MgZr3N (Cmcm), Mo substituting for Zr (15-fold site), 1 in 18 by r2SCAN+D3(BJ)-ATM -> density of states within about 0.4 eV of the Fermi energy 0.596 states/eV per atom